Simulation summary

- Si, arsenic at an interstitial site (As_i), charge 0, spin 1/2, about Cs symmetry, nucleus: Si with 4 Si at 2.36 Å, 5.29 Å from the atom with the most spin, mean of 2 alike: DD-PBE0 on HSE06 geometries (remark: the isotropic part lacks core polarization) isotropic HFCC of ²⁹Si -15.6 MHz, silicon-29 dipolar hyperfine coupling constant (A∥ − A_iso)/2 -0.94 MHz
- 4H-SiC, silicon-site boron (B_Si), 4H polytype, charge 0, spin 1/2, on the hexagonal site of Si, about Cs symmetry, nucleus: Si with 4 C at 1.86 to 1.89 Å, 1.86 Å from the atom with the most spin: r2SCAN on HSE06 geometries (remark: the isotropic part lacks core polarization) isotropic HFCC of ²⁹Si 24.8 MHz, silicon-29 dipolar hyperfine coupling constant (A∥ − A_iso)/2 0.49 MHz
- β-Si3N4 in P63/m, S on N's site, charge -2, spin 1/2, on the N site with 3 Si at a mean 1.74 Å, about C1 symmetry, nucleus: Si with 4 N at 1.71 to 1.75 Å, 3.04 Å from the atom with the most spin: PBEsol on HSE06 geometries (remark: this charge is never the stable one; the isotropic part lacks core polarization) isotropic HFCC of ²⁹Si -65.9 MHz, silicon-29 dipolar hyperfine coupling constant (A∥ − A_iso)/2 -2.96 MHz